Relaxed structures from a DFT study of these cases:
- a 2-atom Fe cluster on bare GaN(10-10)
- a single Fe adatom on bare GaN(10-10)
- a 3-atom Fe cluster on bare GaN(10-10)
- a 4-atom Fe cluster on bare GaN(10-10)
- a 5-atom Fe cluster on bare GaN(10-10)
- a 6-atom Fe cluster on bare GaN(10-10)

They can include metastable forms and reference structures, such as a clean host or a free molecule. Learned potentials proposed many of the starting structures, and made any amorphous part.

A slab (Fe5Ga48N48, net moment 14 μB), relaxed in rev-vdW-DF2 with the first 48 atoms held:
101
Lattice="10.8451 0 0 -4.9375 9.0948 0 0 0 27.6" pbc="T T F"
N 8.517 0.959 2
N 0.464 2.475 2
N 3.256 3.991 2
N 6.048 5.507 2
N -2.005 7.022 2
N 0.787 8.538 2
Ga 1.319 0.9 2.248
Ga 4.111 2.416 2.248
Ga 6.903 3.932 2.248
Ga -1.15 5.448 2.248
Ga 1.642 6.964 2.248
Ga 4.434 8.479 2.248
Ga 6.825 0.746 2.797
Ga -1.228 2.262 2.797
Ga 1.564 3.778 2.797
Ga 4.356 5.293 2.797
Ga -3.697 6.809 2.797
Ga -0.904 8.325 2.797
N 3.105 0.939 2.882
N 5.898 2.455 2.882
N -2.156 3.97 2.882
N 0.637 5.486 2.882
N 3.429 7.002 2.882
N -4.624 8.518 2.882
N 7.118 0.207 4.729
N -0.935 1.723 4.729
N 1.857 3.238 4.729
N 4.649 4.754 4.729
N -3.404 6.27 4.729
N -0.612 7.786 4.729
Ga -0.011 0.02 4.779
Ga 2.781 1.536 4.779
Ga 5.573 3.052 4.779
Ga -2.48 4.567 4.779
Ga 0.312 6.083 4.779
Ga 3.105 7.599 4.779
N 1.699 0.199 5.649
Ga 8.215 1.514 5.622
N 4.491 1.715 5.649
Ga 0.162 3.03 5.622
N 7.284 3.231 5.649
Ga 2.955 4.546 5.622
N -0.77 4.747 5.649
Ga 5.747 6.062 5.622
N 2.023 6.263 5.649
Ga -2.306 7.578 5.622
N 4.815 7.778 5.649
Ga 0.486 9.093 5.622
Ga 1.409 0.754 7.547
N 8.523 0.965 7.479
Ga 4.165 2.265 7.503
N 0.449 2.469 7.52
Ga 7.001 3.803 7.503
N 3.247 3.99 7.498
Ga -1.084 5.301 7.548
N 6.061 5.514 7.494
Ga 1.7 6.822 7.511
N -2.001 7.033 7.528
Ga 4.523 8.353 7.511
N 0.775 8.534 7.48
Ga 6.815 0.76 8.389
N 5.885 2.478 8.355
Ga 1.548 3.791 8.406
Ga 4.355 5.327 8.374
Ga 7.135 6.82 8.444
N 3.419 7.017 8.393
N 3.108 0.977 8.492
Ga 9.574 2.268 8.451
N 8.657 3.991 8.491
N 0.625 5.51 8.468
Ga -0.889 8.361 8.457
N 6.207 8.538 8.462
N 7.123 0.187 10.174
Ga 5.579 3.03 10.167
Ga 3.111 7.603 10.232
N 1.882 3.196 10.337
N 4.666 4.755 10.253
Ga 0.053 0.018 10.365
Ga 2.861 1.483 10.447
N 9.886 1.688 10.35
Ga 8.357 4.495 10.443
Ga 0.267 6.045 10.378
N 7.436 6.227 10.354
N -0.569 7.8 10.367
Ga 0.079 3.138 10.995
Ga 2.928 4.632 10.995
Ga -2.361 7.692 11.005
N 7.207 3.16 11.241
N 2.024 6.253 11.202
N 4.82 7.771 11.168
N 1.72 0.199 11.256
Ga 8.178 1.396 11.346
N 4.587 1.764 11.265
N -0.783 4.731 11.257
Ga 5.714 6.075 11.271
Ga 0.603 9.093 11.377
Fe 6.026 2.306 12.546
Fe 1.996 7.313 12.807
Fe 4.077 8.298 12.839
Fe 7.098 0.42 13.489
Fe 3.025 7.618 14.809

A slab (Fe6Ga48N48, net moment 20 μB), relaxed in r2SCAN+rVV10 with the first 48 atoms held:
102
Lattice="10.8451 0 0 -4.9375 9.0948 0 0 0 27.6" pbc="T T F"
N 8.517 0.959 2
N 0.464 2.475 2
N 3.256 3.991 2
N 6.048 5.507 2
N -2.005 7.022 2
N 0.787 8.538 2
Ga 1.319 0.9 2.248
Ga 4.111 2.416 2.248
Ga 6.903 3.932 2.248
Ga -1.15 5.448 2.248
Ga 1.642 6.964 2.248
Ga 4.434 8.479 2.248
Ga 6.825 0.746 2.797
Ga -1.228 2.262 2.797
Ga 1.564 3.778 2.797
Ga 4.356 5.293 2.797
Ga -3.697 6.809 2.797
Ga -0.904 8.325 2.797
N 3.105 0.939 2.882
N 5.898 2.455 2.882
N -2.156 3.97 2.882
N 0.637 5.486 2.882
N 3.429 7.002 2.882
N -4.624 8.518 2.882
N 7.118 0.207 4.729
N -0.935 1.723 4.729
N 1.857 3.238 4.729
N 4.649 4.754 4.729
N -3.404 6.27 4.729
N -0.612 7.786 4.729
Ga -0.011 0.02 4.779
Ga 2.781 1.536 4.779
Ga 5.573 3.052 4.779
Ga -2.48 4.567 4.779
Ga 0.312 6.083 4.779
Ga 3.105 7.599 4.779
N 1.699 0.199 5.649
Ga 8.215 1.514 5.622
N 4.491 1.715 5.649
Ga 0.162 3.03 5.622
N 7.284 3.231 5.649
Ga 2.955 4.546 5.622
N -0.77 4.747 5.649
Ga 5.747 6.062 5.622
N 2.023 6.263 5.649
Ga -2.306 7.578 5.622
N 4.815 7.778 5.649
Ga 0.486 9.093 5.622
Ga 1.406 0.765 7.492
N 8.516 0.964 7.482
Ga 4.188 2.284 7.508
N 0.474 2.476 7.474
Ga 6.97 3.798 7.493
N 3.251 3.997 7.493
Ga -1.071 5.321 7.492
N 6.046 5.507 7.466
Ga 1.718 6.819 7.511
N -2.011 7.023 7.473
Ga 4.5 8.339 7.491
N 0.774 8.533 7.496
Ga 6.809 0.769 8.351
N 3.094 0.965 8.401
Ga -1.215 2.292 8.364
N 5.896 2.483 8.422
Ga 1.537 3.792 8.401
N -2.163 3.984 8.373
Ga 4.362 5.326 8.383
N 0.616 5.505 8.411
Ga 7.129 6.831 8.385
N 3.419 7.033 8.414
Ga -0.948 8.331 8.401
N 6.204 8.543 8.361
N -0.907 1.712 10.22
Ga -2.452 4.567 10.201
N 4.67 4.741 10.244
N 7.433 6.244 10.181
Ga 5.913 9.077 10.202
N 7.133 0.184 10.271
Ga 2.818 1.531 10.287
Ga 5.556 3.023 10.322
N 1.846 3.213 10.275
Ga 0.358 6.056 10.304
Ga 3.122 7.548 10.314
N -0.625 7.742 10.273
Ga 5.329 0.111 10.883
Ga 8.191 1.623 10.886
Ga 2.893 4.665 10.892
N 1.722 0.169 11.037
N -0.755 4.704 11.123
N 4.836 7.786 11.113
N 4.494 1.705 11.15
N 7.305 3.236 11.171
Ga 5.792 6.014 11.244
N 2.035 6.255 11.153
Ga 0.168 2.981 11.322
Ga -2.332 7.502 11.274
Fe -1.443 5.359 12.782
Fe 1.258 0.142 12.862
Fe 7.408 4.245 12.88
Fe 5.286 7.85 12.969
Fe -3.283 6.838 13.561
Fe 5.735 5.622 13.76

A slab (Fe6Ga48N48, net moment 20 μB), relaxed in r2SCAN+rVV10 with the first 48 atoms held:
102
Lattice="10.8451 0 0 -4.9375 9.0948 0 0 0 27.6" pbc="T T F"
N 8.517 0.959 2
N 0.464 2.475 2
N 3.256 3.991 2
N 6.048 5.507 2
N -2.005 7.022 2
N 0.787 8.538 2
Ga 1.319 0.9 2.248
Ga 4.111 2.416 2.248
Ga 6.903 3.932 2.248
Ga -1.15 5.448 2.248
Ga 1.642 6.964 2.248
Ga 4.434 8.479 2.248
Ga 6.825 0.746 2.797
Ga -1.228 2.262 2.797
Ga 1.564 3.778 2.797
Ga 4.356 5.293 2.797
Ga -3.697 6.809 2.797
Ga -0.904 8.325 2.797
N 3.105 0.939 2.882
N 5.898 2.455 2.882
N -2.156 3.97 2.882
N 0.637 5.486 2.882
N 3.429 7.002 2.882
N -4.624 8.518 2.882
N 7.118 0.207 4.729
N -0.935 1.723 4.729
N 1.857 3.238 4.729
N 4.649 4.754 4.729
N -3.404 6.27 4.729
N -0.612 7.786 4.729
Ga -0.011 0.02 4.779
Ga 2.781 1.536 4.779
Ga 5.573 3.052 4.779
Ga -2.48 4.567 4.779
Ga 0.312 6.083 4.779
Ga 3.105 7.599 4.779
N 1.699 0.199 5.649
Ga 8.215 1.514 5.622
N 4.491 1.715 5.649
Ga 0.162 3.03 5.622
N 7.284 3.231 5.649
Ga 2.955 4.546 5.622
N -0.77 4.747 5.649
Ga 5.747 6.062 5.622
N 2.023 6.263 5.649
Ga -2.306 7.578 5.622
N 4.815 7.778 5.649
Ga 0.486 9.093 5.622
Ga 1.408 0.755 7.524
N 8.513 0.964 7.477
Ga 4.169 2.278 7.495
N 0.48 2.478 7.486
Ga 6.974 3.799 7.496
N 3.261 3.996 7.471
Ga -1.083 5.318 7.497
N 6.051 5.508 7.472
Ga 1.708 6.819 7.488
N -2.011 7.034 7.501
Ga 4.518 8.35 7.49
N 0.778 8.528 7.469
Ga -1.231 2.287 8.338
Ga 6.787 0.755 8.353
N 3.104 0.975 8.437
N 5.879 2.469 8.382
Ga 1.58 3.811 8.387
N 8.671 3.989 8.405
Ga 4.349 5.319 8.383
N 0.618 5.507 8.386
Ga 7.115 6.825 8.391
N 3.42 7.025 8.353
Ga -0.901 8.366 8.411
N 6.197 8.541 8.423
N 7.106 0.183 10.187
Ga 5.541 3.002 10.223
N 1.898 3.218 10.25
N 4.664 4.744 10.193
Ga 3.121 7.573 10.184
N -0.898 1.693 10.255
Ga -2.438 4.579 10.287
Ga 0.279 6.067 10.259
N 7.424 6.25 10.274
N -0.585 7.806 10.279
Ga -4.907 9.063 10.332
Ga 2.819 1.489 10.364
Ga 8.168 1.563 10.835
Ga 0.125 3.176 10.87
Ga -2.364 7.705 10.895
N 2.012 6.241 11.022
N 7.31 3.188 11.087
N -0.764 4.744 11.135
N 1.702 0.186 11.168
Ga 2.971 4.558 11.211
Ga 5.731 6.014 11.246
N 4.776 7.767 11.15
N 4.516 1.731 11.275
Ga 0.553 9.081 11.412
Fe 1.86 7.112 12.732
Fe 4.39 3.09 12.782
Fe 6.667 3.68 12.803
Fe 4.195 7.419 12.962
Fe 3.239 5.181 13.664
Fe 5.398 5.409 13.688

A slab (Fe6Ga48N48, net moment 20 μB), relaxed in r2SCAN+rVV10 with the first 48 atoms held:
102
Lattice="10.8451 0 0 -4.9375 9.0948 0 0 0 27.6" pbc="T T F"
N 8.517 0.959 2
N 0.464 2.475 2
N 3.256 3.991 2
N 6.048 5.507 2
N -2.005 7.022 2
N 0.787 8.538 2
Ga 1.319 0.9 2.248
Ga 4.111 2.416 2.248
Ga 6.903 3.932 2.248
Ga -1.15 5.448 2.248
Ga 1.642 6.964 2.248
Ga 4.434 8.479 2.248
Ga 6.825 0.746 2.797
Ga -1.228 2.262 2.797
Ga 1.564 3.778 2.797
Ga 4.356 5.293 2.797
Ga -3.697 6.809 2.797
Ga -0.904 8.325 2.797
N 3.105 0.939 2.882
N 5.898 2.455 2.882
N -2.156 3.97 2.882
N 0.637 5.486 2.882
N 3.429 7.002 2.882
N -4.624 8.518 2.882
N 7.118 0.207 4.729
N -0.935 1.723 4.729
N 1.857 3.238 4.729
N 4.649 4.754 4.729
N -3.404 6.27 4.729
N -0.612 7.786 4.729
Ga -0.011 0.02 4.779
Ga 2.781 1.536 4.779
Ga 5.573 3.052 4.779
Ga -2.48 4.567 4.779
Ga 0.312 6.083 4.779
Ga 3.105 7.599 4.779
N 1.699 0.199 5.649
Ga 8.215 1.514 5.622
N 4.491 1.715 5.649
Ga 0.162 3.03 5.622
N 7.284 3.231 5.649
Ga 2.955 4.546 5.622
N -0.77 4.747 5.649
Ga 5.747 6.062 5.622
N 2.023 6.263 5.649
Ga -2.306 7.578 5.622
N 4.815 7.778 5.649
Ga 0.486 9.093 5.622
Ga 1.395 0.772 7.494
N 8.516 0.958 7.465
Ga 4.181 2.284 7.51
N 0.466 2.479 7.47
Ga 6.964 3.788 7.487
N 3.251 4.001 7.5
Ga -1.067 5.321 7.488
N 6.04 5.499 7.47
Ga 1.73 6.822 7.516
N -2.009 7.027 7.477
Ga 4.498 8.341 7.492
N 0.795 8.542 7.493
N -2.169 3.994 8.346
Ga 6.839 0.78 8.391
N 3.082 0.958 8.424
Ga 9.602 2.287 8.365
N 5.885 2.478 8.406
Ga 1.533 3.792 8.394
Ga 4.366 5.326 8.414
N 0.616 5.513 8.414
Ga 7.116 6.813 8.366
N 3.429 7.034 8.424
Ga -0.919 8.351 8.35
N -4.632 8.531 8.372
N 9.906 1.699 10.158
Ga -2.459 4.539 10.178
N 7.441 6.245 10.203
Ga 5.879 9.071 10.201
N 7.151 0.18 10.259
Ga 2.816 1.54 10.319
Ga 5.559 3.032 10.292
N 1.84 3.214 10.276
N 4.681 4.763 10.278
Ga 0.358 6.056 10.309
Ga 3.133 7.543 10.33
N -0.607 7.764 10.272
Ga 5.374 0.141 10.878
Ga 2.898 4.668 10.889
Ga -2.392 7.658 10.891
N 7.307 3.204 11.08
N -0.776 4.73 11.089
N 1.684 0.194 11.187
Ga 8.242 1.512 11.228
N 4.499 1.713 11.153
Ga 0.128 2.968 11.233
N 2.027 6.252 11.158
N 4.863 7.747 11.198
Ga 5.83 5.995 11.45
Fe 0.741 0.974 12.745
Fe 4.633 8.9 12.719
Fe 7.238 4.145 12.764
Fe -1.24 4.516 12.915
Fe 9.541 2.198 13.407
Fe 8.385 3.744 14.813

A slab (Fe6Ga48N48, net moment 20 μB), relaxed in r2SCAN+rVV10 with the first 48 atoms held:
102
Lattice="10.8451 0 0 -4.9375 9.0948 0 0 0 27.6" pbc="T T F"
N 8.517 0.959 2
N 0.464 2.475 2
N 3.256 3.991 2
N 6.048 5.507 2
N -2.005 7.022 2
N 0.787 8.538 2
Ga 1.319 0.9 2.248
Ga 4.111 2.416 2.248
Ga 6.903 3.932 2.248
Ga -1.15 5.448 2.248
Ga 1.642 6.964 2.248
Ga 4.434 8.479 2.248
Ga 6.825 0.746 2.797
Ga -1.228 2.262 2.797
Ga 1.564 3.778 2.797
Ga 4.356 5.293 2.797
Ga -3.697 6.809 2.797
Ga -0.904 8.325 2.797
N 3.105 0.939 2.882
N 5.898 2.455 2.882
N -2.156 3.97 2.882
N 0.637 5.486 2.882
N 3.429 7.002 2.882
N -4.624 8.518 2.882
N 7.118 0.207 4.729
N -0.935 1.723 4.729
N 1.857 3.238 4.729
N 4.649 4.754 4.729
N -3.404 6.27 4.729
N -0.612 7.786 4.729
Ga -0.011 0.02 4.779
Ga 2.781 1.536 4.779
Ga 5.573 3.052 4.779
Ga -2.48 4.567 4.779
Ga 0.312 6.083 4.779
Ga 3.105 7.599 4.779
N 1.699 0.199 5.649
Ga 8.215 1.514 5.622
N 4.491 1.715 5.649
Ga 0.162 3.03 5.622
N 7.284 3.231 5.649
Ga 2.955 4.546 5.622
N -0.77 4.747 5.649
Ga 5.747 6.062 5.622
N 2.023 6.263 5.649
Ga -2.306 7.578 5.622
N 4.815 7.778 5.649
Ga 0.486 9.093 5.622
Ga 1.4 0.757 7.5
N 8.485 0.947 7.5
Ga 4.202 2.274 7.513
N 0.457 2.466 7.482
Ga 6.966 3.785 7.496
N 3.265 3.993 7.476
Ga -1.069 5.327 7.49
N 6.048 5.507 7.465
Ga 1.73 6.836 7.515
N -2.002 7.029 7.456
Ga 4.493 8.338 7.507
N 0.792 8.541 7.481
Ga 9.592 2.261 8.337
Ga 1.556 3.8 8.334
Ga -3.707 6.848 8.341
N 3.086 0.966 8.389
N 5.905 2.477 8.428
N -2.156 3.974 8.377
Ga 4.349 5.343 8.359
N 0.629 5.5 8.393
Ga -0.915 8.356 8.382
N 6.195 8.551 8.402
Ga 6.779 0.737 8.454
N 3.418 7.05 8.454
N -3.387 6.243 10.141
N 1.871 3.181 10.232
Ga -2.463 4.556 10.199
N 4.654 4.716 10.191
N -0.601 7.778 10.178
Ga 2.865 1.474 10.294
N 9.885 1.692 10.272
Ga 5.549 2.989 10.331
Ga 0.379 6.133 10.268
Ga 5.901 9.048 10.285
N 7.079 0.195 10.377
Ga 3.128 7.597 10.412
Ga 8.093 1.665 10.949
Ga 0.116 3.119 10.864
Ga 2.897 4.656 10.861
N 1.708 0.163 11.102
N -0.735 4.74 11.1
Ga 5.741 6.024 11.063
N 2.044 6.23 11.142
Ga -2.278 7.519 11.089
N 4.487 1.722 11.152
N 7.278 3.327 11.249
N 4.866 7.763 11.238
Ga 5.262 0.007 11.425
Fe 7.15 4.829 12.722
Fe -1.344 5.556 12.746
Fe 5.785 7.416 13.034
Fe -3.225 8.959 12.997
Fe -0.991 7.908 13.336
Fe -3.014 6.79 13.982

A slab (Fe6Ga48N48, net moment 18 μB), relaxed in r2SCAN+rVV10 with the first 48 atoms held:
102
Lattice="10.8451 0 0 -4.9375 9.0948 0 0 0 27.6" pbc="T T F"
N 8.517 0.959 2
N 0.464 2.475 2
N 3.256 3.991 2
N 6.048 5.507 2
N -2.005 7.022 2
N 0.787 8.538 2
Ga 1.319 0.9 2.248
Ga 4.111 2.416 2.248
Ga 6.903 3.932 2.248
Ga -1.15 5.448 2.248
Ga 1.642 6.964 2.248
Ga 4.434 8.479 2.248
Ga 6.825 0.746 2.797
Ga -1.228 2.262 2.797
Ga 1.564 3.778 2.797
Ga 4.356 5.293 2.797
Ga -3.697 6.809 2.797
Ga -0.904 8.325 2.797
N 3.105 0.939 2.882
N 5.898 2.455 2.882
N -2.156 3.97 2.882
N 0.637 5.486 2.882
N 3.429 7.002 2.882
N -4.624 8.518 2.882
N 7.118 0.207 4.729
N -0.935 1.723 4.729
N 1.857 3.238 4.729
N 4.649 4.754 4.729
N -3.404 6.27 4.729
N -0.612 7.786 4.729
Ga -0.011 0.02 4.779
Ga 2.781 1.536 4.779
Ga 5.573 3.052 4.779
Ga -2.48 4.567 4.779
Ga 0.312 6.083 4.779
Ga 3.105 7.599 4.779
N 1.699 0.199 5.649
Ga 8.215 1.514 5.622
N 4.491 1.715 5.649
Ga 0.162 3.03 5.622
N 7.284 3.231 5.649
Ga 2.955 4.546 5.622
N -0.77 4.747 5.649
Ga 5.747 6.062 5.622
N 2.023 6.263 5.649
Ga -2.306 7.578 5.622
N 4.815 7.778 5.649
Ga 0.486 9.093 5.622
Ga 1.394 0.771 7.493
N 8.515 0.96 7.464
Ga 4.181 2.281 7.507
N 0.465 2.477 7.467
Ga 6.969 3.787 7.493
N 3.247 3.996 7.497
Ga -1.066 5.317 7.492
N 6.041 5.5 7.476
Ga 1.727 6.823 7.513
N -2.007 7.025 7.482
Ga 4.499 8.345 7.492
N 0.798 8.545 7.493
Ga 6.842 0.783 8.396
N 3.082 0.956 8.418
Ga -1.246 2.294 8.366
N 5.881 2.477 8.4
Ga 1.527 3.788 8.395
N -2.17 4.003 8.36
Ga 4.352 5.324 8.391
N 0.62 5.513 8.409
Ga 7.121 6.816 8.362
N 3.429 7.035 8.422
Ga -0.914 8.352 8.351
N 6.214 8.529 8.376
N 9.907 1.702 10.147
Ga -2.444 4.526 10.215
N 7.447 6.239 10.223
Ga 5.886 9.093 10.204
N 7.158 0.192 10.267
Ga 2.818 1.537 10.313
Ga 5.559 3.016 10.289
N 1.838 3.207 10.273
N 4.664 4.744 10.264
Ga 0.359 6.045 10.309
Ga 3.117 7.554 10.323
N -0.597 7.761 10.265
Ga 5.381 0.14 10.882
Ga 2.878 4.662 10.891
Ga -2.371 7.656 10.9
N 4.496 1.707 11.15
N 7.281 3.216 11.053
N -0.759 4.734 11.101
N 1.695 0.184 11.17
N 2.031 6.255 11.156
N 4.859 7.75 11.176
Ga 8.268 1.517 11.255
Ga 0.129 2.944 11.255
Ga 5.777 6.034 11.25
Fe 4.69 8.864 12.746
Fe 0.793 0.941 12.755
Fe 7.596 3.581 12.902
Fe -1.112 4.436 12.957
Fe 9.559 2.142 13.384
Fe 8.781 3.683 14.993

A slab (Fe6Ga48N48, net moment 20 μB), relaxed in r2SCAN+rVV10 with the first 48 atoms held:
102
Lattice="10.8451 0 0 -4.9375 9.0948 0 0 0 27.6" pbc="T T F"
N 8.517 0.959 2
N 0.464 2.475 2
N 3.256 3.991 2
N 6.048 5.507 2
N -2.005 7.022 2
N 0.787 8.538 2
Ga 1.319 0.9 2.248
Ga 4.111 2.416 2.248
Ga 6.903 3.932 2.248
Ga -1.15 5.448 2.248
Ga 1.642 6.964 2.248
Ga 4.434 8.479 2.248
Ga 6.825 0.746 2.797
Ga -1.228 2.262 2.797
Ga 1.564 3.778 2.797
Ga 4.356 5.293 2.797
Ga -3.697 6.809 2.797
Ga -0.904 8.325 2.797
N 3.105 0.939 2.882
N 5.898 2.455 2.882
N -2.156 3.97 2.882
N 0.637 5.486 2.882
N 3.429 7.002 2.882
N -4.624 8.518 2.882
N 7.118 0.207 4.729
N -0.935 1.723 4.729
N 1.857 3.238 4.729
N 4.649 4.754 4.729
N -3.404 6.27 4.729
N -0.612 7.786 4.729
Ga -0.011 0.02 4.779
Ga 2.781 1.536 4.779
Ga 5.573 3.052 4.779
Ga -2.48 4.567 4.779
Ga 0.312 6.083 4.779
Ga 3.105 7.599 4.779
N 1.699 0.199 5.649
Ga 8.215 1.514 5.622
N 4.491 1.715 5.649
Ga 0.162 3.03 5.622
N 7.284 3.231 5.649
Ga 2.955 4.546 5.622
N -0.77 4.747 5.649
Ga 5.747 6.062 5.622
N 2.023 6.263 5.649
Ga -2.306 7.578 5.622
N 4.815 7.778 5.649
Ga 0.486 9.093 5.622
Ga 1.383 0.766 7.504
N 8.518 0.961 7.47
Ga 4.174 2.27 7.487
N 0.463 2.487 7.492
Ga 6.986 3.804 7.487
N 3.25 3.982 7.47
Ga -1.063 5.306 7.514
N 6.043 5.51 7.479
Ga 1.705 6.826 7.494
N -1.993 7.028 7.493
Ga 4.508 8.348 7.496
N 0.792 8.543 7.475
Ga -3.709 6.836 8.344
Ga 6.819 0.772 8.382
N 3.087 0.959 8.391
Ga 9.592 2.28 8.377
N 5.888 2.478 8.351
Ga 1.574 3.812 8.413
N 8.669 3.998 8.412
Ga 4.319 5.297 8.368
N 0.635 5.519 8.425
N 3.416 7.015 8.38
Ga -0.889 8.361 8.394
N 6.195 8.535 8.423
N 7.141 0.193 10.195
N 9.911 1.704 10.245
Ga 5.588 3.035 10.175
N 4.639 4.733 10.209
Ga 3.08 7.543 10.215
Ga 0.017 0.019 10.321
Ga 2.743 1.514 10.266
N 1.888 3.247 10.273
Ga -2.439 4.535 10.308
Ga 0.336 6.025 10.331
N 7.451 6.248 10.264
N -0.569 7.766 10.268
Ga 0.111 3.155 10.89
Ga 5.662 6.146 10.865
Ga -2.352 7.721 10.873
N 4.494 1.68 11.008
N 1.704 0.194 11.146
N 7.261 3.219 11.097
Ga 5.461 0.017 11.232
Ga 8.222 1.485 11.198
N -0.771 4.732 11.163
N 2.059 6.222 11.205
N 4.795 7.767 11.18
Ga 3.042 4.449 11.488
Fe 1.78 7.328 12.735
Fe 4.516 2.393 12.763
Fe 3.833 8.358 12.813
Fe 6.921 2.922 12.954
Fe 6.499 0.622 13.516
Fe 8.57 1.361 13.751

A slab (Fe6Ga48N48, net moment 20 μB), relaxed in r2SCAN+rVV10 with the first 48 atoms held:
102
Lattice="10.8451 0 0 -4.9375 9.0948 0 0 0 27.6" pbc="T T F"
N 8.517 0.959 2
N 0.464 2.475 2
N 3.256 3.991 2
N 6.048 5.507 2
N -2.005 7.022 2
N 0.787 8.538 2
Ga 1.319 0.9 2.248
Ga 4.111 2.416 2.248
Ga 6.903 3.932 2.248
Ga -1.15 5.448 2.248
Ga 1.642 6.964 2.248
Ga 4.434 8.479 2.248
Ga 6.825 0.746 2.797
Ga -1.228 2.262 2.797
Ga 1.564 3.778 2.797
Ga 4.356 5.293 2.797
Ga -3.697 6.809 2.797
Ga -0.904 8.325 2.797
N 3.105 0.939 2.882
N 5.898 2.455 2.882
N -2.156 3.97 2.882
N 0.637 5.486 2.882
N 3.429 7.002 2.882
N -4.624 8.518 2.882
N 7.118 0.207 4.729
N -0.935 1.723 4.729
N 1.857 3.238 4.729
N 4.649 4.754 4.729
N -3.404 6.27 4.729
N -0.612 7.786 4.729
Ga -0.011 0.02 4.779
Ga 2.781 1.536 4.779
Ga 5.573 3.052 4.779
Ga -2.48 4.567 4.779
Ga 0.312 6.083 4.779
Ga 3.105 7.599 4.779
N 1.699 0.199 5.649
Ga 8.215 1.514 5.622
N 4.491 1.715 5.649
Ga 0.162 3.03 5.622
N 7.284 3.231 5.649
Ga 2.955 4.546 5.622
N -0.77 4.747 5.649
Ga 5.747 6.062 5.622
N 2.023 6.263 5.649
Ga -2.306 7.578 5.622
N 4.815 7.778 5.649
Ga 0.486 9.093 5.622
Ga 1.406 0.768 7.489
N 8.517 0.963 7.478
Ga 4.187 2.287 7.505
N 0.474 2.475 7.469
Ga 6.974 3.798 7.495
N 3.247 3.997 7.492
Ga -1.069 5.32 7.493
N 6.046 5.506 7.469
Ga 1.714 6.814 7.515
N -2.01 7.022 7.473
Ga 4.499 8.34 7.49
N 0.776 8.531 7.493
Ga 6.81 0.77 8.345
N 3.096 0.964 8.395
Ga -1.212 2.292 8.366
N 5.897 2.484 8.42
Ga 1.529 3.79 8.409
N -2.159 3.987 8.38
Ga 4.355 5.325 8.374
N 0.609 5.507 8.426
Ga 7.131 6.83 8.378
N 3.417 7.034 8.413
Ga -0.943 8.332 8.395
N -4.637 8.541 8.36
N -0.914 1.719 10.207
Ga -2.421 4.557 10.213
N 4.664 4.741 10.24
N 7.443 6.246 10.189
Ga -4.936 9.093 10.192
N 7.132 0.184 10.266
Ga 2.82 1.553 10.27
Ga 5.56 3.026 10.317
N 1.833 3.22 10.267
Ga 0.346 6.036 10.331
Ga 3.114 7.546 10.313
N -0.623 7.742 10.269
Ga 5.328 0.116 10.873
Ga 8.19 1.631 10.868
Ga 2.879 4.659 10.883
N 1.727 0.189 11.047
N 4.496 1.709 11.145
N 4.845 7.777 11.099
N 7.302 3.24 11.177
N -0.758 4.697 11.207
Ga 5.771 6.038 11.19
N 2.034 6.255 11.16
Ga -2.348 7.56 11.239
Ga 0.186 2.926 11.46
Fe 1.065 0.744 12.749
Fe -1.556 5.541 12.731
Fe 7.279 4.402 12.791
Fe 5.297 7.938 12.955
Fe -3.446 6.992 13.508
Fe 5.643 5.675 13.779

A slab (Fe6Ga48N48, net moment 20 μB), relaxed in r2SCAN+rVV10 with the first 48 atoms held:
102
Lattice="10.8451 0 0 -4.9375 9.0948 0 0 0 27.6" pbc="T T F"
N 8.517 0.959 2
N 0.464 2.475 2
N 3.256 3.991 2
N 6.048 5.507 2
N -2.005 7.022 2
N 0.787 8.538 2
Ga 1.319 0.9 2.248
Ga 4.111 2.416 2.248
Ga 6.903 3.932 2.248
Ga -1.15 5.448 2.248
Ga 1.642 6.964 2.248
Ga 4.434 8.479 2.248
Ga 6.825 0.746 2.797
Ga -1.228 2.262 2.797
Ga 1.564 3.778 2.797
Ga 4.356 5.293 2.797
Ga -3.697 6.809 2.797
Ga -0.904 8.325 2.797
N 3.105 0.939 2.882
N 5.898 2.455 2.882
N -2.156 3.97 2.882
N 0.637 5.486 2.882
N 3.429 7.002 2.882
N -4.624 8.518 2.882
N 7.118 0.207 4.729
N -0.935 1.723 4.729
N 1.857 3.238 4.729
N 4.649 4.754 4.729
N -3.404 6.27 4.729
N -0.612 7.786 4.729
Ga -0.011 0.02 4.779
Ga 2.781 1.536 4.779
Ga 5.573 3.052 4.779
Ga -2.48 4.567 4.779
Ga 0.312 6.083 4.779
Ga 3.105 7.599 4.779
N 1.699 0.199 5.649
Ga 8.215 1.514 5.622
N 4.491 1.715 5.649
Ga 0.162 3.03 5.622
N 7.284 3.231 5.649
Ga 2.955 4.546 5.622
N -0.77 4.747 5.649
Ga 5.747 6.062 5.622
N 2.023 6.263 5.649
Ga -2.306 7.578 5.622
N 4.815 7.778 5.649
Ga 0.486 9.093 5.622
Ga 1.393 0.771 7.496
N 8.514 0.958 7.46
Ga 4.184 2.273 7.511
N 0.466 2.477 7.46
Ga 6.97 3.787 7.493
N 3.245 3.988 7.497
Ga -1.065 5.312 7.493
N 6.042 5.502 7.477
Ga 1.722 6.824 7.511
N -1.998 7.025 7.477
Ga 4.502 8.346 7.496
N 0.795 8.546 7.497
Ga -3.708 6.829 8.342
Ga 6.845 0.783 8.4
N 3.083 0.956 8.419
Ga -1.243 2.29 8.362
N 5.886 2.48 8.408
Ga 1.523 3.781 8.4
N -2.172 4 8.363
Ga 4.341 5.319 8.366
N 0.622 5.509 8.408
N 3.427 7.031 8.419
Ga -0.918 8.351 8.366
N -4.63 8.53 8.387
N -0.932 1.716 10.133
Ga -0.014 0.026 10.223
Ga -2.446 4.506 10.221
N -3.385 6.235 10.205
N 7.16 0.2 10.272
Ga 2.816 1.522 10.318
Ga 5.58 2.999 10.303
N 1.84 3.199 10.272
N 4.666 4.73 10.27
Ga 0.353 6.049 10.303
Ga 3.097 7.562 10.318
N -0.601 7.758 10.269
Ga 5.38 0.133 10.889
Ga 2.865 4.655 10.889
Ga 5.736 6.124 11.004
Ga -2.354 7.621 11.002
N 7.29 3.216 11.095
N -0.76 4.734 11.095
N 1.707 0.167 11.171
N 4.498 1.704 11.151
N 2.029 6.251 11.152
N 4.838 7.755 11.17
Ga 8.307 1.496 11.288
Ga 0.128 2.943 11.288
Fe 0.855 0.917 12.797
Fe 4.672 8.877 12.797
Fe 7.658 3.47 12.945
Fe -1.175 4.562 12.944
Fe -1.159 2.134 13.392
Fe -0.201 0.368 14.82
